Crystal & Symmetry & System & Method & Remark & a$_{iso}$ for molybdenum-95 [MHz] & Molybdenum-95 axial hyperfine coupling b (A∥ = a + 2b) [MHz] \\
\hline
4H-silicon carbide & - & Mo$_\text{Si}$ defect, 4H polytype, charge 0, spin 1, on the quasi-cubic site of Si, about C3v symmetry, nucleus: Mo with 4 C at 2.02 to 2.07 Å, part of the defect and with the most spin & DD-PBE0 on HSE06 geometries & transition-metal guests' couplings missed their lab check; the orbital term is left out, and may be large & 53.8 & -3.72 \\
wurtzite GaN & P63mc & interstitial Mo, charge +1, spin 1/2, about C3v symmetry, nucleus: Mo with 6 N at 2.25 to 2.36 Å and 6 Ga at 2.30 to 2.69 Å, part of the defect and with the most spin & DD-PBE0 on HSE06 geometries & transition-metal guests' couplings missed their lab check; the orbital term is left out, and may be large & 75.4 & -22.9 \\